DFT results

| Formula | Method | Result |
|---|---|---|
| P4/nmm TaMoN (001)/I4/mcm Co2B (110) interface | r²SCAN+rVV10 | work of separation per unit area 2.85 J m-2; shortest interatomic distance across the interface 2.00 Å; work function difference (TaMoN minus Co2B) -2.20 eV |
| Fm-3m ErAs (100)/P63/mmc AuSn (10-11) interface | r²SCAN+rVV10 | work of separation per unit area 1.20 J m-2; shortest interatomic distance across the interface 2.47 Å; work function difference (ErAs minus AuSn) -0.509 eV |